DFT results

3C-SiC | PBEsol | calculated direct gap E_g,dir 4.476 eV [lab value: smallest direct gap = 6.0 eV (3C, 298 K)]
ordered InGa₀.₅Al₀.₅S₃ in No. 146 | MACE-MPA-0 (machine-learned potential) | lowest zone-center optical phonon frequency (negative if imaginary) 67.85 1/cm